{"compound": "Al", "space_group": "Fm-3m", "system": "I randomly substituted for Al, concentration of 5.8 per 100 host sites", "method": "DFT (PBEsol)", "remark": "the lattice partly rebuilt itself on relaxing; a cell changed shape, which a film might not allow", "minimum I–I nearest-neighbor distance [Å]": 3.18, "minimum interatomic distance r_min for I-Al pairs [Å]": 2.65, "minimum Al–Al nearest-neighbor distance [Å]": 2.56}